Computed values

PBEsol run on cubic diamond (carbon), substitutional manganese, charge state -1 (remark: from a small supercell, whose images affect the defect strongly) finished: on-site IFC of Mn (isotropic) = 44.6 eV/Å²
HSE06 run on zinc-blende Ge₀.₅Si₀.₅, manganese on the germanium site (Mn_Ge), ordered supercell, q = 0, 3 unpaired spins (remark: rough, as its electronic state depends on the k-points) finished: Mn self-force constant along the softest principal axis = 7.2 eV/Å², intermediate principal value of the onsite force-constant tensor Φ_ii of the manganese atom = 7.2 eV/Å², Mn self-force constant along the stiffest principal axis = 10.7 eV/Å²
HSE06 run on 4H-SiC, manganese interstitial defect (Mnᵢ), 4H host, defect charge +1 finished: Mn self-force constant along the softest principal axis = 23.8 eV/Å², intermediate principal value of the onsite force-constant tensor Φ_ii of the manganese atom = 32.2 eV/Å², Mn self-force constant along the stiffest principal axis = 32.2 eV/Å²